With DFT-r2SCAN, we obtain for Ti3C2S (P6_3/mmc, no. 194) (remark: metallic, and in good metals electrons carry most of the heat) a Pugh's ratio B/G of 1.34, a longitudinal elastic wave velocity (vl) of 9.37 km/s, a S-wave velocity VS of 5.74 km/s, an average sound speed v_avg of 6.33 km/s, a Debye temperature θD of 831 K and a minimum lattice thermal conductivity of 2.3 W m-1 K-1.
Calculations on LaYPtAu (Amm2, no. 38) with DFT-r2SCAN (remark: metallic, and in good metals electrons carry most of the heat) yield a Pugh's ratio B/G of 3.42, a longitudinal elastic wave velocity (vl) of 3.44 km/s, a S-wave velocity VS of 1.58 km/s, an average sound speed v_avg of 1.78 km/s, a Debye temperature θD of 182 K and a minimum lattice thermal conductivity of 0.43 W m-1 K-1.
With DFT-r2SCAN, we obtain for Ca2Ir2In3 (C2/m, no. 12) (remark: metallic, and in good metals electrons carry most of the heat) a Pugh's ratio B/G of 2.36, a longitudinal elastic wave velocity (vl) of 3.85 km/s, a S-wave velocity VS of 2.00 km/s, an average sound speed v_avg of 2.24 km/s, a Debye temperature θD of 237 K and a minimum lattice thermal conductivity of 0.55 W m-1 K-1.
Calculations on La6PTe5 (C2/m) with r²SCAN+rVV10 (remark: metallic, and in good metals electrons carry most of the heat) yield a Pugh's ratio B/G of 2.04, a longitudinal elastic wave velocity (vl) of 3.98 km/s, a S-wave velocity VS of 2.16 km/s, an average sound speed v_avg of 2.41 km/s, a Debye temperature θD of 225 K and a minimum lattice thermal conductivity of 0.45 W m-1 K-1.
Calculations on ScZr3 (Imm2) with DFT-r2SCAN (remark: metallic, and in good metals electrons carry most of the heat) yield a Pugh's ratio B/G of 1.79, a longitudinal elastic wave velocity (vl) of 5.13 km/s, a S-wave velocity VS of 2.90 km/s, an average sound speed v_avg of 3.22 km/s, a Debye temperature θD of 335 K and a minimum lattice thermal conductivity of 0.74 W m-1 K-1.
With DFT-r2SCAN, we obtain for Ca4Cu3Ga (Pmm2) (remark: metallic, and in good metals electrons carry most of the heat) a Pugh's ratio B/G of 2.26, a longitudinal elastic wave velocity (vl) of 4.14 km/s, a S-wave velocity VS of 2.18 km/s, an average sound speed v_avg of 2.44 km/s, a Debye temperature θD of 251 K and a minimum lattice thermal conductivity of 0.56 W m-1 K-1.
With DFT-r2SCAN, we obtain for Ti4Ru3Pd (Pmmm, no. 47) (remark: metallic, and in good metals electrons carry most of the heat) a Pugh's ratio B/G of 2.73, a longitudinal elastic wave velocity (vl) of 6.07 km/s, a S-wave velocity VS of 3.01 km/s, an average sound speed v_avg of 3.38 km/s, a Debye temperature θD of 410 K and a minimum lattice thermal conductivity of 1.1 W m-1 K-1.
With DFT-r2SCAN, we obtain for FeCoGa2 (I4/mmm) (remark: metallic, and in good metals electrons carry most of the heat) a Pugh's ratio B/G of 2.07, a longitudinal elastic wave velocity (vl) of 5.43 km/s, a S-wave velocity VS of 2.95 km/s, an average sound speed v_avg of 3.29 km/s, a Debye temperature θD of 426 K and a minimum lattice thermal conductivity of 1.2 W m-1 K-1.
Calculations on C14H26N2O10 (P1, no. 1) with r²SCAN+rVV10 yield a Pugh's ratio B/G of 2.23, a longitudinal elastic wave velocity (vl) of 4.41 km/s, a S-wave velocity VS of 2.34 km/s, an average sound speed v_avg of 2.61 km/s, a Debye temperature θD of 389 K and a minimum lattice thermal conductivity of 1.3 W m-1 K-1.
Calculations on RhPt6Sn (P4/mmm, no. 123) with DFT-r2SCAN (remark: metallic, and in good metals electrons carry most of the heat) yield a Pugh's ratio B/G of 3.98, a longitudinal elastic wave velocity (vl) of 4.12 km/s, a S-wave velocity VS of 1.79 km/s, an average sound speed v_avg of 2.02 km/s, a Debye temperature θD of 240 K and a minimum lattice thermal conductivity of 0.68 W m-1 K-1.
Calculations on MnSb2O6 (manganese(II) antimonate) (P321, no. 150) with r²SCAN+U yield a Pugh's ratio B/G of 2.24, a longitudinal elastic wave velocity (vl) of 6.44 km/s, a S-wave velocity VS of 3.41 km/s, an average sound speed v_avg of 3.81 km/s, a Debye temperature θD of 497 K and a minimum lattice thermal conductivity of 1.4 W m-1 K-1.
With DFT-r2SCAN, we obtain for TaRh5Zn4 (P4/mmm, no. 123) (remark: metallic, and in good metals electrons carry most of the heat) a Pugh's ratio B/G of 2.66, a longitudinal elastic wave velocity (vl) of 5.06 km/s, a S-wave velocity VS of 2.53 km/s, an average sound speed v_avg of 2.84 km/s, a Debye temperature θD of 352 K and a minimum lattice thermal conductivity of 0.97 W m-1 K-1.
With DFT-r2SCAN, we obtain for Pd7AgP2 (I4/mmm, no. 139) (remark: metallic, and in good metals electrons carry most of the heat) a Pugh's ratio B/G of 3.73, a longitudinal elastic wave velocity (vl) of 4.73 km/s, a S-wave velocity VS of 2.10 km/s, an average sound speed v_avg of 2.37 km/s, a Debye temperature θD of 285 K and a minimum lattice thermal conductivity of 0.81 W m-1 K-1.
Calculations on MgTiAu4 (P4/mmm) with DFT-r2SCAN (remark: metallic, and in good metals electrons carry most of the heat) yield a Pugh's ratio B/G of 3.32, a longitudinal elastic wave velocity (vl) of 3.65 km/s, a S-wave velocity VS of 1.69 km/s, an average sound speed v_avg of 1.90 km/s, a Debye temperature θD of 219 K and a minimum lattice thermal conductivity of 0.59 W m-1 K-1.
Calculations on CaScAuZn (P4mm, no. 99) with DFT-r2SCAN (remark: metallic, and in good metals electrons carry most of the heat) yield a Pugh's ratio B/G of 1.81, a longitudinal elastic wave velocity (vl) of 4.03 km/s, a S-wave velocity VS of 2.27 km/s, an average sound speed v_avg of 2.53 km/s, a Debye temperature θD of 272 K and a minimum lattice thermal conductivity of 0.62 W m-1 K-1.
With DFT-r2SCAN, we obtain for BaMgCuGe2 (I-4m2, no. 119) (remark: metallic, and in good metals electrons carry most of the heat) a Pugh's ratio B/G of 1.44, a longitudinal elastic wave velocity (vl) of 4.51 km/s, a S-wave velocity VS of 2.71 km/s, an average sound speed v_avg of 3.00 km/s, a Debye temperature θD of 318 K and a minimum lattice thermal conductivity of 0.70 W m-1 K-1.
With r²SCAN+rVV10, we obtain for C3H12Ga2N2Se7 (P21) a Pugh's ratio B/G of 2.24, a longitudinal elastic wave velocity (vl) of 2.89 km/s, a S-wave velocity VS of 1.53 km/s, an average sound speed v_avg of 1.71 km/s, a Debye temperature θD of 209 K and a minimum lattice thermal conductivity of 0.56 W m-1 K-1.
With DFT-r2SCAN, we obtain for HfVGa (I4/mmm, no. 139) (remark: metallic, and in good metals electrons carry most of the heat) a Pugh's ratio B/G of 1.76, a longitudinal elastic wave velocity (vl) of 4.88 km/s, a S-wave velocity VS of 2.78 km/s, an average sound speed v_avg of 3.08 km/s, a Debye temperature θD of 357 K and a minimum lattice thermal conductivity of 0.88 W m-1 K-1.
With r²SCAN+rVV10, we obtain for BaCdS2 (Pnma) a Pugh's ratio B/G of 2.04, a longitudinal elastic wave velocity (vl) of 3.98 km/s, a S-wave velocity VS of 2.17 km/s, an average sound speed v_avg of 2.42 km/s, a Debye temperature θD of 242 K and a minimum lattice thermal conductivity of 0.52 W m-1 K-1.
With DFT-r2SCAN, we obtain for ordered Ca2Mg0.5Zn0.5 (P4/mmm, no. 123) (remark: metallic, and in good metals electrons carry most of the heat) a Pugh's ratio B/G of 1.52, a longitudinal elastic wave velocity (vl) of 4.66 km/s, a S-wave velocity VS of 2.76 km/s, an average sound speed v_avg of 3.06 km/s, a Debye temperature θD of 285 K and a minimum lattice thermal conductivity of 0.55 W m-1 K-1.
With r²SCAN+U, we obtain for Sr2ScMoO6 (C2/m, no. 12) a Pugh's ratio B/G of 2.93, a longitudinal elastic wave velocity (vl) of 6.66 km/s, a S-wave velocity VS of 3.23 km/s, an average sound speed v_avg of 3.62 km/s, a Debye temperature θD of 460 K and a minimum lattice thermal conductivity of 1.3 W m-1 K-1.
Calculations on Sr3AlBi3 (Cmce, no. 64) with r²SCAN+rVV10 yield a Pugh's ratio B/G of 1.85, a longitudinal elastic wave velocity (vl) of 3.13 km/s, a S-wave velocity VS of 1.75 km/s, an average sound speed v_avg of 1.95 km/s, a Debye temperature θD of 176 K and a minimum lattice thermal conductivity of 0.34 W m-1 K-1.
Calculations on Y2NiF8 (C2/m, no. 12) with r²SCAN+U yield a Pugh's ratio B/G of 2.39, a longitudinal elastic wave velocity (vl) of 5.80 km/s, a S-wave velocity VS of 3.01 km/s, an average sound speed v_avg of 3.37 km/s, a Debye temperature θD of 426 K and a minimum lattice thermal conductivity of 1.2 W m-1 K-1.
Calculations on Sc5IrPd2 (I4/mcm, no. 140) with DFT-r2SCAN (remark: metallic, and in good metals electrons carry most of the heat) yield a Pugh's ratio B/G of 4.70, a longitudinal elastic wave velocity (vl) of 4.42 km/s, a S-wave velocity VS of 1.80 km/s, an average sound speed v_avg of 2.04 km/s, a Debye temperature θD of 224 K and a minimum lattice thermal conductivity of 0.61 W m-1 K-1.
Calculations on LiV2(PO4)3 (P21/c) with r²SCAN+U yield a Pugh's ratio B/G of 1.30, a longitudinal elastic wave velocity (vl) of 7.00 km/s, a S-wave velocity VS of 4.31 km/s, an average sound speed v_avg of 4.76 km/s, a Debye temperature θD of 626 K and a minimum lattice thermal conductivity of 1.7 W m-1 K-1.
With DFT-r2SCAN, we obtain for TiNi5Si (P4/mmm, no. 123) (remark: metallic, and in good metals electrons carry most of the heat) a Pugh's ratio B/G of 2.28, a longitudinal elastic wave velocity (vl) of 6.52 km/s, a S-wave velocity VS of 3.43 km/s, an average sound speed v_avg of 3.83 km/s, a Debye temperature θD of 503 K and a minimum lattice thermal conductivity of 1.4 W m-1 K-1.
With DFT-r2SCAN, we obtain for RbZn2(HPO4)(PO4) (P-1, no. 2) a Pugh's ratio B/G of 2.64, a longitudinal elastic wave velocity (vl) of 4.45 km/s, a S-wave velocity VS of 2.23 km/s, an average sound speed v_avg of 2.50 km/s, a Debye temperature θD of 303 K and a minimum lattice thermal conductivity of 0.82 W m-1 K-1.
Calculations on NiGa2Al6 (Immm) with DFT-r2SCAN (remark: metallic, and in good metals electrons carry most of the heat) yield a Pugh's ratio B/G of 2.28, a longitudinal elastic wave velocity (vl) of 5.98 km/s, a S-wave velocity VS of 3.14 km/s, an average sound speed v_avg of 3.52 km/s, a Debye temperature θD of 406 K and a minimum lattice thermal conductivity of 1.0 W m-1 K-1.
With r²SCAN+rVV10, we obtain for Y8GeSb3Te4 (R-3m, no. 166) (remark: metallic, and in good metals electrons carry most of the heat) a Pugh's ratio B/G of 1.63, a longitudinal elastic wave velocity (vl) of 4.49 km/s, a S-wave velocity VS of 2.61 km/s, an average sound speed v_avg of 2.90 km/s, a Debye temperature θD of 281 K and a minimum lattice thermal conductivity of 0.57 W m-1 K-1.
With DFT-r2SCAN, we obtain for HfVFe (Imma) (remark: metallic, and in good metals electrons carry most of the heat) a Pugh's ratio B/G of 1.73, a longitudinal elastic wave velocity (vl) of 4.79 km/s, a S-wave velocity VS of 2.74 km/s, an average sound speed v_avg of 3.04 km/s, a Debye temperature θD of 365 K and a minimum lattice thermal conductivity of 0.93 W m-1 K-1.
With DFT-r2SCAN, we obtain for Sc4C2F (R-3m, no. 166) (remark: metallic, and in good metals electrons carry most of the heat) a Pugh's ratio B/G of 1.84, a longitudinal elastic wave velocity (vl) of 6.86 km/s, a S-wave velocity VS of 3.85 km/s, an average sound speed v_avg of 4.28 km/s, a Debye temperature θD of 517 K and a minimum lattice thermal conductivity of 1.3 W m-1 K-1.
Calculations on I-copper tungsten selenide with r²SCAN+rVV10 yield a Pugh's ratio B/G of 1.50, a longitudinal elastic wave velocity (vl) of 2.95 km/s, a S-wave velocity VS of 1.75 km/s, an average sound speed v_avg of 1.94 km/s, a Debye temperature θD of 202 K and a minimum lattice thermal conductivity of 0.44 W m-1 K-1.